DFT results

r2SCAN gives CuMg2Zr (space group P4/mmm) a density of 4.524 g/cm^3, a mean distance to the closest neighbouring atom of 2.792 Å, a lattice constant a of 3.030 Å, a length of lattice vector c of 8.132 Å and a minimum nearest-neighbour distance for Cu of 2.713 Å.

r2SCAN gives Ba2P2O5 (space group P4/mmm) a density of 5.558 g/cm^3, a mean distance to the closest neighbouring atom of 2.105 Å, a lattice constant a of 4.052 Å, a length of lattice vector c of 7.580 Å and a mean distance d_avg of the 5 nearest atoms from the P site of 1.974 Å.

HSE06 gives Br5STaTl2 (space group I4mm) a density of 5.851 g/cm^3, a mean distance to the closest neighbouring atom of 2.740 Å, a lattice constant a of 7.306 Å, a length of lattice vector c of 10.86 Å and a mean distance d_avg of the 12 nearest atoms from the Tl site of 3.720 Å.

r2SCAN gives LiMgAu8Zn2Ga4 (space group I4/mmm) a density of 12.88 g/cm^3, a mean distance to the closest neighbouring atom of 2.755 Å, a lattice constant a of 6.261 Å, a length of lattice vector c of 13.27 Å and a mean distance d_avg of the 14 nearest atoms from the Au site of 2.949 Å.

r2SCAN predicts that AgAl3CdCuY3 (space group P-6) has a density of 5.558 g/cm^3, a mean distance to the closest neighbouring atom of 2.780 Å, a lattice constant a of 7.252 Å, a length of lattice vector c of 4.143 Å and a mean distance d_avg of the 9 nearest atoms from the Cd site of 3.008 Å.

PBEsol predicts that Pd2In3Bi (space group Fmm2) has a density of 10.21 g/cm^3, a mean distance to the closest neighbouring atom of 2.835 Å, a lattice constant a of 5.663 Å, a lattice constant b of 9.356 Å, a length of lattice vector c of 9.409 Å and a mean distance d_avg of the 10 nearest atoms from the Pd site of 2.856 Å.

r2SCAN predicts that CsPb2Rb3Sb4 (space group Amm2) has a density of 4.823 g/cm^3, a mean distance to the closest neighbouring atom of 3.300 Å, a lattice constant a of 6.291 Å, a lattice constant b of 7.124 Å, a length of lattice vector c of 19.83 Å and a mean distance d_avg of the 4 nearest atoms from the Pb site of 3.215 Å.

r2SCAN predicts that MnPtCo4 (space group Cmmm) has a density of 11.09 g/cm^3, a mean distance to the closest neighbouring atom of 2.470 Å, a lattice constant a of 3.653 Å, a lattice constant b of 10.94 Å, a length of lattice vector c of 3.643 Å and a mean distance d_avg of the 12 nearest atoms from the Co site of 2.554 Å.

r2SCAN predicts that Ag5Cu (space group Cmmm) has a density of 10.18 g/cm^3, a mean distance to the closest neighbouring atom of 2.811 Å, a lattice constant a of 4.027 Å, a lattice constant b of 12.05 Å, a length of lattice vector c of 4.053 Å and a mean distance d_avg of the 12 nearest atoms from the Cu site of 2.829 Å.

r2SCAN gives WPd9Au2 (space group I4/mmm) a density of 13.80 g/cm^3, a mean distance to the closest neighbouring atom of 2.713 Å, a lattice constant a of 5.640 Å, a length of lattice vector c of 23.23 Å and a mean distance d_avg of the 12 nearest atoms from the W site of 2.740 Å.

r2SCAN gives GeTi8 (space group I4/mmm) a density of 5.015 g/cm^3, a mean distance to the closest neighbouring atom of 2.836 Å, a lattice constant a of 8.746 Å, a length of lattice vector c of 3.944 Å and a mean distance d_avg of the 12 nearest atoms from the Ge site of 2.853 Å.

r2SCAN predicts that Cs2PdS2 (space group Cmc21) has a density of 4.774 g/cm^3, a mean distance to the closest neighbouring atom of 2.835 Å, a lattice constant a of 3.716 Å, a lattice constant b of 12.73 Å, a length of lattice vector c of 12.84 Å and a mean first-shell distance ⟨R⟩ for the Cs site of 3.831 Å.

HSE06+D3 gives C2H4N2Te2 (space group P21/c) a density of 3.132 g/cm^3, a mean distance to the closest neighbouring atom of 1.248 Å, a lattice constant a of 4.447 Å, a lattice constant b of 8.979 Å, a length of lattice vector c of 8.731 Å and a lattice angle β of the conventional cell of 108.8 deg.

r2SCAN predicts that BInSb4Sc2 (space group P-4m2) has a density of 4.744 g/cm^3, a mean distance to the closest neighbouring atom of 2.671 Å, a lattice constant a of 4.245 Å, a length of lattice vector c of 13.65 Å and a mean distance d_avg of the 4 nearest atoms from the Sc site of 2.843 Å.

r2SCAN predicts that CdCu2HfSe4 (space group P1) has a density of 6.201 g/cm^3, a mean distance to the closest neighbouring atom of 2.439 Å, a lattice constant a of 7.073 Å, a lattice constant b of 7.137 Å and a length of lattice vector c of 8.194 Å.

PBEsol gives Mn2Se3 (space group R-3c) a density of 6.540 g/cm^3, a mean distance to the closest neighbouring atom of 2.440 Å, a lattice constant a of 6.106 Å, a length of lattice vector c of 16.36 Å and a mean distance d_avg of the 4 nearest atoms from the Se site of 2.441 Å.